| Compound | Symmetry | Method | Electron effective mass along b [m0] | Effective electron mass at 2° to the a* axis [m0] | Conduction-band effective mass at 2° from the c axis [m0] |
|---|---|---|---|---|---|
| monoclinic LiSrInO3 | P21/m, no. 11 | r2SCAN | 0.34 | 0.36 | 0.46 |